At the hybrid DFT (HSE06) level, C2 P2 Ti3 V1 in P-6m2, no. 187 (ordered, space group P-6m2, 15% unlike pairs) shows a N(E) within ~0.4 eV of EF of 0.321 states/eV per atom. According to SOGGA11, Pd3Al2Sn3 in R-3m has a formation enthalpy of -0.34 eV per atom. According to DFT-PBEsol, YAgCuPb in F-43m has a D_calc of 9.643 g/cc, an average nearest-neighbor distance of 2.968 angstrom, a unit cell dimension a of 6.854 angstrom and an average distance from the Pb site to its 8 nearest neighbors of 2.968 angstrom. At the mBEEF level, F6 In1 Ti1 in R-3, no. 148 (remark: doubtful: it includes the strain energy of another functional's geometry) shows a formation enthalpy of -3.13 eV per atom. According to r2SCAN+D3(BJ), Sc1 Si1 Te3 in R-3, no. 148 has a computed direct band gap of 1.320 eV. According to AK13, S in P21/c (at 2 GPa) has a CBM effective mass of 1.53 m_0. At the DFT-PBEsol level, Cr3 Re1 Sn4 W4 in Amm2, no. 38 shows a formation enthalpy of 0.08 eV per atom. According to DFT-PBEsol, In2 La1 Pd1 Si1 in I4mm, no. 107 (shear strain of +3.6% between the [001] and [100] directions) has a N(E) within ~0.2 eV of EF of 0.296 states/eV per atom, an elastic strain energy of 3.998 meV/atom and a τ of 1.632 GPa.